Calculated properties

Compound  Space group  Case  Functional  Calculated bandgap energy [eV]
Br1 Ga2 P1  R3m  -  DFT-LDA  1.0
Ge2SiC  P-4m2  +2% biaxial strain in the (001) plane, other dimensions held  r2SCAN meta-GGA  0.0
Ti3SiO8  P2/m  -3.6% biaxial strain in the (001) plane  HSE03  3.0
CuO  Fm-3m  -  HSE06 hybrid DFT  0.0